Computed values

tetragonal CaRbH2F (P4/mmm, tetragonal), Ba-for-Rb substitution (Ba_Rb), substitution level 1/6; AM05 (remark: doubtful); net spin moment of the cell 0.332 μB; largest spin moment on one atom 0.018 μB
monoclinic NbLuO4 (C2/m, monoclinic), (1 1 0)-oriented surface, film thickness 11.3 Å; HSE12; calculated band gap 5.85 eV
beta-TiAl2O5, Mn-for-Ti substitution (Mn_Ti), substitution level 1/6; r2SCAN; net spin moment of the cell 3 μB; largest spin moment on one atom 2.559 μB
monoclinic SbAsP6 (Pm, monoclinic); rev-vdW-DF2; density 3.787 g/cm³; mean distance to the nearest neighbour 2.380 Å; mean distance from As to its 3 nearest neighbours 2.389 Å; mean distance from Sb to its 3 nearest neighbours 2.551 Å
monoclinic W3Ta4 (Cm, monoclinic); r2SCAN; lattice constant a 10.26 Å; lattice constant b 3.228 Å; lattice constant c 7.264 Å; density 17.79 g/cm³; mean distance to the nearest neighbour 2.765 Å; β of the conventional cell 98.14 °
monoclinic HgAg2SiSe3Te (Cm, monoclinic), (0 1 0)-oriented surface, film thickness 8.3 Å; PBEsol; electron affinity 4.34 eV
orthorhombic AuLaSrSTe2 (Cmcm, orthorhombic), (0 1 0)-oriented surface, film thickness 7.2 Å; HISS+SOC; calculated band gap 1.74 eV
tetragonal GaIn2P3 (P-4m2, tetragonal), neutral interstitial H (H_i), 24-atom supercell; LDA; calculated gap between filled and empty levels 0.000 eV
SnRuCa, (100) thin film, thickness ≈ 9 Å, indices referred to the ordered cell; PBEsol; work function 3.67 eV
orthorhombic Al6Co5Ru (Cmmm, orthorhombic), (0 1 0)-oriented surface, film thickness 6.0 Å; PBEsol; density of states within about 0.2 eV of the Fermi level 1.134 states/eV per atom
tetragonal Pd4WV (P4/mmm, tetragonal); r2SCAN+SOC; density of states within about 0.2 eV of the Fermi level 0.836 states/eV per atom
orthorhombic Rh2Mo (Pnma, orthorhombic), (1 0 0)-oriented surface, film thickness 4.7 Å; HSE06; density of states within about 0.2 eV of the Fermi level 0.591 states/eV per atom
Y5Te (P4/mmm), (110) surface, 5.4 Å film; HSE06; work function 3.08 eV
monoclinic Ni4Mg3P4 (C2/m, monoclinic); rev-vdW-DF2; density of states within about 0.4 eV of the Fermi level 0.422 states/eV per atom
monoclinic Zn2CdRb2O4 (C2/m, monoclinic); r2SCAN+D4; mean electron mass 0.34 m_e
MgZnIn4O8 (R3m), neutral O vacancy (next to 2 In, 1 Mg and 1 Zn), 28-atom cell, from the pure elements; r2SCAN; defect formation energy 4.56 eV